When Cs2TeSe2 (Cmc21) is calculated with revPBE (remark: doubtful: it includes the strain energy of another functional's geometry), the ΔH_mix relative to Cs2Te3 (Cc) and Cs2Se3 (Cc) is -39.98 meV per atom.